DFT results

amorphous InGaZnO4, Ga atom (bonded to 4 O; 3.72 Å from the defect) at an O vacancy (charge +2; the missing O was bonded to 1 Ga and 3 Zn; nearest metals Zn at 2.1 Å, Zn at 2.6 Å, Zn at 2.7 Å, Ga at 2.9 Å and In at 3.5 Å) by LAK on r²SCAN geometries (remark: such values missed their lab check; a learned potential made the glass) -> ⁷¹Ga C_Q 22.9 MHz
amorphous form of Ga2O3, Ga atom (bonded to 5 O at 1.84 to 2.07 Å), defect-free, melt-quenched sample 3 by LAK on r²SCAN geometries (remark: such values missed their lab check; a learned potential made the glass) -> ⁷¹Ga C_Q -20.1 MHz